O on C's site in 4H-SiC in P63mc (site 2b at 1/3 2/3 0.44, in the growth that favours it most) was studied in r²SCAN with HSE06 band edges (remark: further charges may be stable), where its E_form (E_F at midgap) equals 2.56 eV.
A N interstitial (N_i) in Ca3Al2N4 in C2/c (in the growth that favours it most) was studied in r²SCAN with HSE06 band edges, where its E_form (E_F at midgap) equals 2.75 eV.
A Cd-on-Zn antisite (Cd_Zn) in ordered Cd0.25Zn0.75Se in P-4m2 (site 2f at 0.5 0.5 0.26, in the growth that favours it most) was studied in r²SCAN+rVV10 with HSE06 band edges, where its E_form (E_F at midgap) equals 0.08 eV.
A vacancy on the Cu sublattice (V_Cu) in Cu2CdGeTe2S2 in C2 (in the growth that favours it most) was studied in r²SCAN with HSE06 band edges, where its E_form (E_F at midgap) equals 0.11 eV.
Within r²SCAN with HSE06 band edges, an O interstitial (O_i) in Li2ScIO6 in R3 (in equilibrium with the phases into which the crystal would decompose) is found to have an E_form (E_F at midgap) of 2.53 eV.
Within r²SCAN+rVV10 with HSE06 band edges, a Mg-on-Cd antisite (Mg_Cd) in ordered Mg0.5Cd0.5Te in Pmc2_1 (in the growth that favours it most) is found to have an E_form (E_F at midgap) of -0.02 eV.
Within r²SCAN with HSE06 band edges, V on Zn's site in kesterite Ag2ZnGeS4 in I-4 (in the growth that favours it most) is found to have an E_form (E_F at midgap) of 0.63 eV.
A Mg-on-Na antisite (Mg_Na) in Na6MgS4 in P6_3mc (site 6c at 0.15 0.85 0, in the growth that favours it most) was studied in r²SCAN with HSE06 band edges, where its E_form (E_F at midgap) equals -0.67 eV.
Within r²SCAN+rVV10 with HSE06 band edges, Li incorporated on the Mg sublattice (Li_Mg) in ordered Mg0.5Zn0.5Se in Pmn2_1 (in the growth that favours it most) (remark: further charges may be stable) is found to have an E_form (E_F at midgap) of 0.08 eV.
A H interstitial (H_i) in CsSbH2Cl8 in P-1 (in equilibrium with the phases into which the crystal would decompose) was studied in r²SCAN+rVV10 with HSE06 band edges, where its E_form (E_F at midgap) equals 0.31 eV.
Within r²SCAN with HSE06 band edges, Li incorporated on the Mg sublattice (Li_Mg) in MgGa2SiAs4 in I-42m (in the growth that favours it most) (remark: further charges may be stable) is found to have an E_form (E_F at midgap) of 0.36 eV.
O incorporated on the As sublattice (O_As) in CdSb-type ZnAs (in the growth that favours it most) was studied in r²SCAN with HSE06 band edges, where its E_form (E_F at midgap) equals 2.21 eV.